First-principles data

Task: estimate the r2SCAN+SOC result for electrons in AgAlTeS [I212121].
Answer: thermopower S with 1e+18 carriers/cm³ at 300 K -305 uV/K, thermopower S with 1e+19 carriers/cm³ at 300 K -130 uV/K and thermopower S with 1e+20 carriers/cm³ at 300 K -36 uV/K

Q: What does DFT-r2SCAN give for Ta3SiC [Cmcm]?
A: The C a-axis RMS displacement at 298 K is 0.060 Å, the √⟨u_b²⟩ of C at 298 K is 0.060 Å and the 298 K rms displacement ⟨u_c²⟩^(1/2) of carbon atoms is 0.059 Å.

Q: What does DFT-r2SCAN give for ordered inverse spinel TiZn2O4 (300 K)?
A: The cubic anharmonic force as a percentage of the harmonic force at classical thermal displacements is 17, the four-phonon scattering as a percentage of all scattering of heat-carrying phonons is 9 and the percentage contribution of tunneling to thermal conductivity is 14.

Task: estimate the r2SCAN+SOC result for conduction electrons in BaVO6As [P21/c] (remark: The electrons are so heavy that they may hop rather than move in bands, which the calculation assumes).
Answer: thermopower S with 1e+18 carriers/cm³ at 600 K -770 uV/K, thermopower S with 1e+19 carriers/cm³ at 600 K -572 uV/K, thermopower S with 1e+20 carriers/cm³ at 600 K -373 uV/K and thermopower S with 1e+21 carriers/cm³ at 600 K -167 uV/K

Task: estimate the r2SCAN+rVV10 result for InRbS2 [I4/mcm].
Answer: centroid of the Rb-projected phonon DOS 84 cm^-1, centroid of the In-projected phonon DOS 126 cm^-1 and centroid of the S-projected phonon DOS 223 cm^-1

Q: What does DFT-HSE06 give for Ca3BaSi10O6N12 [P1]?
A: The optical dielectric constant is 3.56, the refraction index is 1.89, the linear birefringence is 0.047, the reflectivity below the band gap is 0.094 and the electronic part of the polarisability (α_el) is 42.4 Å³ per formula unit.

Task: estimate the r2SCAN+SOC result for CuAlTe2 [I-42d].
Answer: undoped electrical conductivity over relaxation time at 900 K 0.00063 ×10¹⁸ per Ω m s

Q: What does DFT-r2SCAN give for Mo2YCsO8 [P2/c]?
A: The optical dielectric constant is 3.43, the lattice contribution to the static dielectric constant is 6.92, the refraction index is 1.85, the linear birefringence is 0.062, the reflectivity below the band gap is 0.089 and the electronic part of the polarisability (α_el) is 20.8 Å³ per formula unit.